Simulation summary

HSE06 on r²SCAN geometries run on low-density non-crystalline InGaZnO4 (mass density 5.24 g/cm³), O atom (of those within 4 Å) whose 1s level changes most at an O vacancy (charge 0) (remark: such values missed their lab check; a learned potential made the glass; some sites aren't minima in HSE06; some sites include a lasting rearrangement of the glass) finished: mean absolute nuclear quadrupole coupling constant C_Q of oxygen-17 across the 5 sites bonded to 1 indium and 2 gallium neighbours = 5.14 MHz, size of the quadrupole coupling C_Q of ¹⁷O (mean over the 7 sites where it's bonded to 1 In, 1 Ga and 1 Zn) = 4.63 MHz
r²SCAN+rVV10 run on (N,N'-diisopropylacetamidinato)copper dimer adsorbed on α-cristobalite SiO2(101) with 4.9 single silanols per nm², coverage 0.61 per nm², intact finished: distortion energy of the surface on adsorption = 0.26 eV, E_def(adsorbate) = 0.16 eV, interaction energy between the deformed adsorbate and the deformed surface = -2.01 eV, nonlocal dispersion contribution to the adsorption energy = -0.89 eV